Computed values

ordered Na₀.₅Li₀.₅O [P6̄m2, No. 187] was studied in r2SCAN50, where its volume equals 10.6 Å³ per atom.

In₃O₄ [I4₁/amd, No. 141] was studied in BEEF-vdW, where its density of states within about 0.4 eV of the Fermi level equals 0.199 states/eV per atom.

Within DFT-HSE06, Zn₂NiSc₃(010) [Cmmm, No. 65] (13.7 Å slab) (remark: doubtful: it includes the strain energy of another functional's geometry) is found to have a surface energy of 1.43 J/m².

A S-for-N substitution (next to 5 Hf and 1 Ti) in TiHf₂N₃ [P2₁/m, No. 11] (substitution level 1/12) was studied in DFT-HSE06, where its density of states within about 0.4 eV of the Fermi level equals 0.290 states/eV per atom.

Within DFT-HSE06, a Ni-for-Pt substitution in Pt₃Co [Pm3̄m, No. 221] (substitution level 1/24) is found to have a density of states within about 0.4 eV of the Fermi level of 0.511 states/eV per atom, a spin polarisation near the Fermi level of -7.65 % and a largest spin moment on one atom of 2.485 μB.

Within rSCAN, a Be-for-Ni substitution (14-fold site) in Ni₄Ti₃ [R3̄, No. 148] (substitution level 1/16) is found to have a density of states within about 0.4 eV of the Fermi level of 0.789 states/eV per atom.

Within DFT-PBEsol, Y2Hf2Ir3 [R-3m] is found to have a density of states within about 0.2 eV of the Fermi level of 0.402 states/eV per atom, a shear modulus (Hill average) of 60.39 GPa, a Young's modulus (Hill average) of 155.3 GPa, an elastic constant C11 of 229.9 GPa, an elastic constant C12 of 95.10 GPa and an elastic constant C13 of 85.17 GPa.

Within MGGAC, V₂Al₂O₇(001) [C2/c, No. 15] (9.7 Å slab) is found to have an electron affinity of 5.24 eV.

Within PET-OMAD-S (machine-learned potential), InSbTe₄ [C2/m, No. 12] is found to have a formation energy of -0.13 eV per atom.

Within DFT (LDA), Ir4Sb4Se3S [R3] (remark: doubtful: it includes the strain energy of another functional's geometry) is found to have an energy of mixing from IrSbSe and IrSbS in the P213 structure of 8.426 meV/atom.

ordered Sc₄Te₂.₅S₁.₅Se [P1, No. 1] was studied in DFT-r2SCAN, where its formation energy equals -1.70 eV per atom.

A Ta-for-Ti substitution (next to 6 Ga, 2 Ti and 4 Zn) in Ga₅Zn₂Ti₅ [C2/m, No. 12] (x_Ta = 20%) was studied in DFT-r2SCAN, where its density of states within about 0.4 eV of the Fermi level equals 0.506 states/eV per atom.

Ti₂MgC(112̄0) [R3̄m, No. 166] (7.7 Å slab) was studied in DFT-r2SCAN, where its work function equals 3.38 eV.

Within DFT-PBEsol, a Si-for-Bi substitution in BiLuBa₂O₆ [C2/m, No. 12] (substitution level 1/4) is found to have a substitution energy of -3.05 eV.

N substituting for O (next to 2 Cu and 2 Mg) in MgCu2O4 [Imma] (6.25% N) was studied in PBEsol+DMFT, where its largest lasting moment of a d shell in the paramagnet equals 0.531 μB and its largest instantaneous moment of a d shell equals 1.004 μB.

The (11-20) surface of Rb4BeP2 [R-3m] (14.4 Å film) was studied in mBEEF (remark: doubtful: it includes the strain energy of another functional's geometry), where its surface energy equals 0.33 J/m².

Within DFT-PBEsol, a Ta-for-Zr substitution (16-fold site) in Al₂CuZr [C2/m, No. 12] (substitution level 1/9) is found to have a substitution energy of 0.85 eV.

Within DFT-HSE06, a Ca-for-Mg substitution in GaNiIrMg [F4̄3m, No. 216] (x_Ca = 12.5%) is found to have a density of states within about 0.4 eV of the Fermi level of 0.315 states/eV per atom.

A N-for-O substitution (site 1 of 3) in Fe₄Sr₄O₁₁ [Cmmm, No. 65] (substitution level 1/22) was studied in DFT-r2SCAN (remark: not the ground state), where its substitution energy equals 3.79 eV.

A Pt-for-Ir substitution in InIr₄Se₈ [I4̄m2, No. 119] (substitution level 1/8) was studied in OFR2 (remark: doubtful: it includes the strain energy of another functional's geometry), where its substitution energy equals -0.46 eV.

A neutral vacancy on the As sublattice (site 1 of 7) in ordered In₀.₃₇₅Al₀.₆₂₅P₀.₁₂₅As₀.₈₇₅ [R3m, No. 160] (48 atoms per supercell) was studied in DFT-HSE06, where its theoretical gap between filled and empty levels equals 0.000 eV and its largest spin moment on one atom equals 0.086 μB.

Within MACE-MPA-0 (machine-learned potential), Mo₃Ta₃Si₈ [Amm2, No. 38] is found to have a bulk modulus of 241 GPa.

Within TM, a neutral In-on-Mg antisite defect (13-fold site) in In₂ZnMg₆ [P6̄2m, No. 189] (27 atoms per supercell) is found to have a density of states within about 0.4 eV of the Fermi level of 0.402 states/eV per atom.

Ni2In3Bi [Fmm2] was studied in SevenNet-0 (machine-learned potential), where its volume equals 19.9 Å³ per atom.